With HSE06, we obtain for ordered Mg₀.₅Zn₀.₅S₀.₇₅Te₀.₂₅ (space group #156) a calculated smallest direct gap of 1.125 eV.